Calculated properties

| Crystal | Space group | Theory | Result |
|---|---|---|---|
| orthorhombic Bi2CoO8Ru | Cmmm, no. 65 | r2SCAN+U | max. atomic-sphere spin moment m_s 2.51 μ_B |
| monoclinic Al3PtY3 | C2/m, no. 12 | DFT-r2SCAN | interband imaginary permittivity ε″ at 0.5 eV 59; interband imaginary permittivity ε″ at 0.75 eV 49; interband imaginary permittivity ε″ at 1 eV 34; interband imaginary permittivity ε″ at 1.25 eV 25; interband imaginary permittivity ε″ at 1.5 eV 19; interband imaginary permittivity ε″ at 2 eV 13 |
| trigonal AsO6RbRu | P312, no. 149 | DFT-r2SCAN | electric field gradient (EFG) V_zz at oxygen nuclei 8.16 ×10²¹ V/m²; electric field gradient asymmetry η at the oxygen nucleus 0.68; magnitude of e²qQ/h at the O site 5.05 MHz; O NQR frequency ν_NQR (highest line) 1.41 MHz |
| SrAg5Ge2 | Immm | DFT-r2SCAN | bulk modulus K 71 GPa |
| tetragonal Sb4V5 | I4/m, no. 87 | DFT-r2SCAN | bulk modulus K 63 GPa |
| LaCu2ScO2Se2 | P4mm | DFT-HSE06 | calculated smallest direct gap 2.05 eV; calculated band gap including spin-orbit coupling 1.79 eV |
| K2Mn3Te4 | Ibam | r2SCAN+rVV10 | effective electron mass in the a direction 1.9 mₑ; effective electron mass in the c direction 4.3 mₑ; electron effective mass along the b axis 5.0 mₑ |
| tetragonal Au2CuGa | P4/mmm, no. 123 | DFT-r2SCAN | electron occupation of the 4p subshell per gallium atom 2.5; occupied Ga 4p band center relative to the Fermi level -4.52 eV |